Calculated properties

| Compound | System | Theory | Remark | Franck–Condon (vertical) transition level from charge +1 to 0, above E_v of a-InGa3Zn2O8 [eV] | Energy gained by relaxing the defect in charge state 0 from the geometry of charge state +1 [eV] | Total mass-weighted displacement, +1/0 [amu^½ Å] |
|---|---|---|---|---|---|---|
| interstitial O atom in the vicinity of the a-HfO2/a-InGa3Zn2O8 interface | host a-HfO2, depth from interface 1: 0.7 Å, bonded neighbors: 1 O at q = +2, 2 Hf and 2 Zn at q = -2 | HSE06 | one site in one model; includes a wider rearrangement of the stack; not converged with the cell's size; its depth differs with its charge; this method missed its lab check; includes rebonding | 3.52 | 2.12 | 33.1 |